Calculated properties

Formula; Symmetry; System; Method; Remark; Result
NiY6Si2; #189; -; PBEsol+DMFT; -; "largest local d moment surviving at long times in the paramagnet 0.056 μB; largest instantaneous d-shell magnetic moment 1.044 μB; quasi-particle mass in units of the bare band mass 1.028"
Al2Co3Fe; #123; neutral cobalt-site vacancy (14-fold site), 24-site supercell; PBEsol+DMFT; -; "largest local d moment surviving at long times in the paramagnet 2.563 μB; largest instantaneous d-shell magnetic moment 2.780 μB"
AlFe2Hf; #123; zirconium substituting for hafnium, Zr doping level: 12.5%; PBEsol+DMFT; doubtful: the result may owe much to the strain of another method's geometry; "largest local d moment surviving at long times in the paramagnet 0.548 μB; largest instantaneous d-shell magnetic moment 1.759 μB"
Al3AgNi2; #123; -; PBEsol+DMFT; -; "largest local d moment surviving at long times in the paramagnet 0.044 μB; largest instantaneous d-shell magnetic moment 0.923 μB; quasi-particle mass in units of the bare band mass 1.106"
Hf2Zr3NbN6; P4mm; C substituting for N (next to 1 Hf and 5 Zr), 16.7% C; PBEsol+DMFT; -; "largest local d moment surviving at long times in the paramagnet 0.147 μB; largest instantaneous d-shell magnetic moment 1.615 μB"
SnZnNb4C2(11-20); #187; t_film = 6.3 Å; PBEsol+DMFT; -; "largest local d moment surviving at long times in the paramagnet 0.157 μB; largest instantaneous d-shell magnetic moment 1.710 μB; quasi-particle mass in units of the bare band mass 1.091"
Cr2Pt6B; Fm-3m; -; PBEsol+DMFT; -; "largest local d moment surviving at long times in the paramagnet 4.017 μB; largest instantaneous d-shell magnetic moment 4.159 μB"
ruthenium dinitride; #58; hydrogen substituting for nitrogen, on 1 of 16 sublattice sites; PBEsol+DMFT; -; "largest local d moment surviving at long times in the paramagnet 0.151 μB; largest instantaneous d-shell magnetic moment 1.495 μB"
AlV2Nb; #225; tungsten substituting for niobium, on 1 of 8 sublattice sites; PBEsol+DMFT; -; "largest local d moment surviving at long times in the paramagnet 0.390 μB; largest instantaneous d-shell magnetic moment 1.970 μB"
copper; #225; substitutional manganese atom, Mn doping level: 6.25%; PBEsol+DMFT; -; "largest local d moment surviving at long times in the paramagnet 3.540 μB; largest instantaneous d-shell magnetic moment 3.666 μB"
BiRuPb2O6; -; film with its surfaces parallel to the (001) planes, ~8 Å thick, indexed on the ordered crystal's axes, outermost Pb replaced by Sn; PBEsol+DMFT; -; "largest local d moment surviving at long times in the paramagnet 2.285 μB; largest instantaneous d-shell magnetic moment 2.612 μB"
VTaSi2As2; #99; zirconium substituting for vanadium, on 1 of 4 sublattice sites; PBEsol+DMFT; -; "largest local d moment surviving at long times in the paramagnet 0.132 μB; largest instantaneous d-shell magnetic moment 1.823 μB"
Co2Cr(0 0 1); #63; t_film = 3.9 Å; PBEsol+DMFT; -; "largest local d moment surviving at long times in the paramagnet 0.669 μB; largest instantaneous d-shell magnetic moment 2.276 μB; quasi-particle mass in units of the bare band mass 1.736"
cubic perovskite MoBaO3; #221; sodium substituting for barium, Na doping level: 12.5%; PBEsol+DMFT; -; "largest local d moment surviving at long times in the paramagnet 0.414 μB; largest instantaneous d-shell magnetic moment 1.752 μB"
Al4CuCo2Ru; #139; -; PBEsol+DMFT; -; "largest local d moment surviving at long times in the paramagnet 0.127 μB; largest instantaneous d-shell magnetic moment 1.362 μB; quasi-particle mass in units of the bare band mass 1.239"
Al2PtCo2IrMn2; #115; iron substituting for cobalt (site 1 of 2), on 1 of 8 sublattice sites; PBEsol+DMFT; -; "largest local d moment surviving at long times in the paramagnet 3.574 μB; largest instantaneous d-shell magnetic moment 3.732 μB"